First-principles data

monoclinic ZrO2, Ta_Zr-H_i, charge +1, spin 1/2, about C1 symmetry, nucleus: Zr with 7 O at 2.05 to 2.26 Å, 3.54 Å from the atom with the most spin by DD-PBE0 on HSE06 geometries (remark: hardly checked against measurements for such a metal; this charge is never the stable one; the isotropic part is numerically unsure by about 3 MHz; the isotropic part lacks core polarization) => isotropic ⁹¹Zr hyperfine coupling a -6.52 MHz
HfZrO4 [Pc], Co_Hf defect, polar orthorhombic phase, Hf and Zr in alternate (001) planes, charge +1, spin 1, about C1 symmetry, nucleus: Zr with 7 O at 2.08 to 2.29 Å, 3.63 Å from the atom with the most spin by DD-PBE0 on HSE06 geometries (remark: hardly checked against measurements for such a metal; a lower, rearranged state exists; the ground state is unsure; the isotropic part is numerically unsure by about 3 MHz; the isotropic part lacks core polarization) => isotropic ⁹¹Zr hyperfine coupling a -2.67 MHz